First-principles data

Crystal & Symmetry & Case & Method & Remark & Result \\
\hline
Lu$_3$AlO$_6$ & No. 148 & neutral Al monovacancy (site 2 of 2), periodic cell with 40 atoms & DFT (r2SCAN) & - & total spin moment m$_s$ of the cell 3 μB; largest atomic spin magnetic moment 0.244 μB \\
alpha-cristobalite SiO$_2$ & - & Au-for-Si substitution, dopant: Au, 25% & DFT-PBEsol & - & total spin moment m$_s$ of the cell 1 μB; largest atomic spin magnetic moment 0.206 μB \\
Ba2Mg2Sb3 & P-1 & neutral Mg vacancy (site 1 of 2), 28-atom cell & DFT (LDA) & doubtful: the moment doesn't fit the electron count, so bands are partly filled on this k-mesh & total spin moment m$_s$ of the cell 0.847 μB; largest atomic spin magnetic moment 0.249 μB \\
SnAgLa₃S₇ & P6₃ & Cl-on-S substitution (Cl_S) (site 2 of 3), 1 in 14 & Hartree-Fock & - & total spin moment m$_s$ of the cell 1 μB; largest atomic spin magnetic moment 0.366 μB \\
Mg$_2$Cd$_2$ZnS$_5$ & No. 44 & As-for-S substitution (site 5 of 5), sublattice concentration 1/15 & r²SCAN+rVV10 & - & total spin moment m$_s$ of the cell 1 μB; largest atomic spin magnetic moment 0.373 μB \\
Zr3PbO8 & I-42m & neutral Zr vacancy (8-fold site), 24-atom cell & DFT-PBEsol & - & total spin moment m$_s$ of the cell 4 μB; largest atomic spin magnetic moment 0.531 μB \\
Pb2FeNbO6 & I4/mmm & Tl substituting for Pb, 1 in 6 & BEEF-vdW & not the ground state; doubtful & total spin moment m$_s$ of the cell 13.04 μB \\
ZrS$_3$ & No. 11 & Lu-for-Zr substitution, sublattice concentration 1/8 & vdW-DF-cx & doubtful & total spin moment m$_s$ of the cell 0.293 μB; largest atomic spin magnetic moment 0.041 μB \\